Compound; Space group; Case; Method; Remark; Result
AuAlSe₂; I4̄2d; -; r2SCAN; doubtful; "mean electronic relative permittivity 8.402; long-wavelength refractive index (mean over directions) 2.899"
Ca₄ScGa₅O₁₃; I4̄; -; r2SCAN; doubtful: the cells may differ in a second way, such as a distortion that only some of them made, so their differences needn't come from the stated change; mean electronic relative permittivity 3.014
MgCd4SeTe4; Imm2; -; PBEsol; doubtful; "mean electronic relative permittivity 7.962; mean lattice thermal conductivity at 300 K 3.490 W/(m K); mean lattice thermal conductivity at 300 K with a single isotope of each element 3.534 W/(m K); long-wavelength refractive index (mean over directions) 2.822"
Sr₆ZrO₈; Fm3̄m; -; LDA; -; "mean electronic relative permittivity 3.696; long-wavelength refractive index (mean over directions) 1.922; birefringence (extraordinary less ordinary index) 0.000"
ScAlO3; R3c; -; r²SCAN+D3(BJ); -; "mean electronic relative permittivity 3.912; long-wavelength refractive index (mean over directions) 1.978; birefringence (extraordinary less ordinary index) -0.061"
Al₃BP₃As; Pmm2; +1.5% biaxial strain in the (001) plane, other dimensions held; r2SCAN; doubtful; "mean electronic relative permittivity 8.578; long-wavelength refractive index (mean over directions) 2.929"
Ag3ScCl6; R-3; -; r²SCAN+D3(BJ)-ATM; -; "mean electronic relative permittivity 3.984; long-wavelength refractive index (mean over directions) 1.996; birefringence (extraordinary less ordinary index) -0.022"
Ga₃Al₂P₃Sb₂; Imm2; -; r²SCAN+D3(BJ); doubtful; "mean electronic relative permittivity 10.32; long-wavelength refractive index (mean over directions) 3.212"
beta-TaNO; P21/c; -; r²SCAN+D3(BJ)-ATM; -; "mean electronic relative permittivity 7.923; long-wavelength refractive index (mean over directions) 2.815"
BaAg₂SiSTe₃; Cm; -; PBEsol; doubtful; "mean electronic relative permittivity 9.023; long-wavelength refractive index (mean over directions) 3.004"
KHIBr; P6₃mc; -; r²SCAN+D3(BJ); -; "mean electronic relative permittivity 2.522; long-wavelength refractive index (mean over directions) 1.588; birefringence (extraordinary less ordinary index) 0.301"
MgCdZn₂Te₄; Cm; -; r2SCAN; -; "mean electronic relative permittivity 6.947; long-wavelength refractive index (mean over directions) 2.636"